GeSiN2O (space group Cc), (010) surface, 5.6 Å slab by PBEsol → specific surface energy 1.9 J/m^2